Computed values

The (0001) facet of rhombohedral ScFe₆Ge₄ (R-3m) (19.6 Å film) was studied in PBEsol (remark: not the ground state), where its work function equals 4.90 eV. Within r2SCAN, the (10-10) surface of RuAl6Si2 (P-62m) (5.8 Å film) is found to have a work function of 4.04 eV.